Simulation summary

gas-phase reaction [FeCl3]2 → 2 FeCl3; r2SCAN-D4//PBE0-D3(BJ) (remark: a ground state's spin is unsure); dissociation enthalpy at 298 K: 153.8 kJ/mol
gas-phase reaction [InHMe2]2 → 2 InHMe2; r2SCAN-D4//PBE0-D3(BJ) (remark: not checked against measurements); dissociation enthalpy at 298 K: 102.6 kJ/mol
the gas-phase reaction [AlH2(SMe)]2 → 2 AlH2(SMe); CCSD(T)//PBE0-D3(BJ) (remark: not checked against measurements); dissociation enthalpy at 298 K: 179.8 kJ/mol
gas-phase reaction [SnI4]2 → 2 SnI4; ωB97M-V//PBE0-D3(BJ) (remark: the dimer is a loose pair); dissociation enthalpy at 298 K: 21.7 kJ/mol; Gibbs energy of reaction at 298 K and 1 bar: -24 kJ/mol; Gibbs energy of reaction at 500 K and 1 bar: -60 kJ/mol; Gibbs energy of reaction at 700 K and 1 bar: -96 kJ/mol
gas-phase reaction [Zn(SMe)2]2 → 2 Zn(SMe)2; ωB97M(2)//PBE0-D3(BJ) (remark: not checked against measurements); dissociation enthalpy at 298 K: 136.7 kJ/mol
the gas-phase reaction [In(vinyl)3]2 → 2 In(vinyl)3; ωB97M-V//PBE0-D3(BJ) (remark: not checked against measurements); dissociation enthalpy at 298 K: 83.4 kJ/mol; Gibbs energy of reaction at 298 K and 1 bar: 27 kJ/mol; Gibbs energy of reaction at 500 K and 1 bar: -11 kJ/mol; Gibbs energy of reaction at 700 K and 1 bar: -49 kJ/mol
gas-phase reaction [AlH2(OEt)]2 → 2 AlH2(OEt); CCSD(T)//PBE0-D3(BJ) (remark: not checked against measurements); dissociation enthalpy at 298 K: 251.3 kJ/mol
gas-phase reaction [SrBr2]2 → 2 SrBr2; PBE0-D3(BJ) (remark: not checked against measurements); dissociation enthalpy at 298 K: 221.0 kJ/mol; reaction entropy at 298 K and 1 bar: 181 J/(mol K)
gas-phase reaction [LaCl3]2 → 2 LaCl3; PBE0-D3(BJ) (remark: not checked against measurements); dissociation enthalpy at 298 K: 189.4 kJ/mol; reaction entropy at 298 K and 1 bar: 184 J/(mol K)
gas-phase reaction [AgCl]2 → 2 AgCl; r2SCAN-D4//PBE0-D3(BJ) (remark: not checked against measurements); dissociation enthalpy at 298 K: 184.5 kJ/mol
gas-phase reaction [MgPh2]2 → 2 MgPh2; ωB97M(2)//PBE0-D3(BJ) (remark: not checked against measurements); dissociation enthalpy at 298 K: 143.0 kJ/mol
gas-phase reaction [Lu(NEt2)3]2 → 2 Lu(NEt2)3; PBE0-D3(BJ) (remark: not checked against measurements); dissociation enthalpy at 298 K: 240.7 kJ/mol; reaction entropy at 298 K and 1 bar: 245 J/(mol K)
gas-phase reaction [Ir(CO)4]2 → 2 Ir(CO)4; r2SCAN-D4//PBE0-D3(BJ) (remark: not checked against measurements; the dimer is a loose pair); dissociation enthalpy at 298 K: 171.0 kJ/mol
the gas-phase reaction [TiI4]2 → 2 TiI4; r2SCAN-D4//PBE0-D3(BJ) (remark: not checked against measurements; the dimer is a loose pair); dissociation enthalpy at 298 K: 11.9 kJ/mol
gas-phase reaction [NbH5]2 → 2 NbH5; ωB97M-V//PBE0-D3(BJ) (remark: not checked against measurements; unsure, as CCSD(T) disagrees); dissociation enthalpy at 298 K: 267.2 kJ/mol; Gibbs energy of reaction at 298 K and 1 bar: 213 kJ/mol; Gibbs energy of reaction at 500 K and 1 bar: 175 kJ/mol; Gibbs energy of reaction at 700 K and 1 bar: 138 kJ/mol
gas-phase reaction [Li(OH)]2 → 2 Li(OH); PBE0-D3(BJ) (remark: not checked against measurements); dissociation enthalpy at 298 K: 257.4 kJ/mol; reaction entropy at 298 K and 1 bar: 143 J/(mol K)
the gas-phase reaction [BiBr3]2 → 2 BiBr3; CCSD(T)//PBE0-D3(BJ) (remark: not checked against measurements); dissociation enthalpy at 298 K: 47.1 kJ/mol
gas-phase reaction [GaMe2(OEt)]2 → 2 GaMe2(OEt); ωB97M(2)//PBE0-D3(BJ) (remark: not checked against measurements); dissociation enthalpy at 298 K: 191.9 kJ/mol
gas-phase reaction [Be(OiPr)2]2 → 2 Be(OiPr)2; ωB97M(2)//PBE0-D3(BJ) (remark: not checked against measurements); dissociation enthalpy at 298 K: 243.3 kJ/mol
the gas-phase reaction [BaEt2]2 → 2 BaEt2; CCSD(T)//PBE0-D3(BJ) (remark: not checked against measurements); dissociation enthalpy at 298 K: 214.6 kJ/mol
gas-phase reaction [AlCl2(OtBu)]2 → 2 AlCl2(OtBu); CCSD(T)//PBE0-D3(BJ) (remark: not checked against measurements); dissociation enthalpy at 298 K: 311.4 kJ/mol
gas-phase reaction Rh2Cl2(PF3)4 → 2 RhCl(PF3)2; ωB97M-V//PBE0-D3(BJ) (remark: not checked against measurements); dissociation enthalpy at 298 K: 234.4 kJ/mol
gas-phase reaction [La(NEtMe)3]2 → 2 La(NEtMe)3; ωB97M(2)//PBE0-D3(BJ) (remark: not checked against measurements); dissociation enthalpy at 298 K: 213.9 kJ/mol
the gas-phase reaction [Mg(SiMe3)2]2 → 2 Mg(SiMe3)2; r2SCAN-D4//PBE0-D3(BJ) (remark: not checked against measurements); dissociation enthalpy at 298 K: 87.4 kJ/mol
gas-phase reaction [B(iPr)3]2 → 2 B(iPr)3; ωB97M(2)//PBE0-D3(BJ) (remark: not checked against measurements; the dimer is a loose pair); dissociation enthalpy at 298 K: 12.2 kJ/mol
gas-phase reaction [InMe2F]2 → 2 InMe2F; PBE0-D3(BJ); dissociation enthalpy at 298 K: 181.7 kJ/mol; reaction entropy at 298 K and 1 bar: 175 J/(mol K)
gas-phase reaction [Y(NEtMe)3]2 → 2 Y(NEtMe)3; r2SCAN-D4//PBE0-D3(BJ) (remark: not checked against measurements); dissociation enthalpy at 298 K: 224.9 kJ/mol
gas-phase reaction W2Cl10 → 2 WCl5; ωB97M-V//PBE0-D3(BJ) (remark: not checked against measurements; spin-orbit coupling is treated only roughly; a ground state's spin is unsure); dissociation enthalpy at 298 K: 71.4 kJ/mol
gas-phase reaction [Y(OSiMe3)3]2 → 2 Y(OSiMe3)3; PBE0-D3(BJ) (remark: not checked against measurements); dissociation enthalpy at 298 K: 316.9 kJ/mol; reaction entropy at 298 K and 1 bar: 330 J/(mol K)
gas-phase reaction [Rh(CO)4]2 → 2 Rh(CO)4; ωB97M(2)//PBE0-D3(BJ) (remark: not checked against measurements; far from the other functionals; the dimer is a loose pair); dissociation enthalpy at 298 K: 197.5 kJ/mol
gas-phase reaction [LaPh3]2 → 2 LaPh3; ωB97M-V//PBE0-D3(BJ) (remark: not checked against measurements); dissociation enthalpy at 298 K: 287.5 kJ/mol; Gibbs energy of reaction at 298 K and 1 bar: 212 kJ/mol; Gibbs energy of reaction at 500 K and 1 bar: 159 kJ/mol; Gibbs energy of reaction at 700 K and 1 bar: 107 kJ/mol
gas-phase reaction [In(NHMe)3]2 → 2 In(NHMe)3; ωB97M(2)//PBE0-D3(BJ) (remark: not checked against measurements); dissociation enthalpy at 298 K: 202.2 kJ/mol